First-principles data

hexagonal Nb₅C₆ [P6₃/mcm] / PBE / density of states N(E) averaged over approximately EF ± 0.4 eV 0.325 states/eV per atom
rhombohedral Nb₂Ti₃CN₄ [R3m], +2% uniaxial deformation along [0001] / PBEsol / average transverse strain -0.576 %